{"formula": "NaCoNi2O6", "sg": "C2/m, #12", "case": "(010) facet, 12.5 Å film", "xc": "LDA+U", "largest local magnetic moment (spin contribution) [Bohr magnetons]": 0.907}
{"formula": "MnFe2PtNi2", "sg": "P4mm, #99", "case": "(110) facet, 3.7 Å film", "xc": "DFT (r2SCAN)", "remark": "not the ground state", "mean density of states in a window of roughly ±0.2 eV centred on EF [states/eV per atom]": 0.775, "largest local magnetic moment (spin contribution) [Bohr magnetons]": 4.075}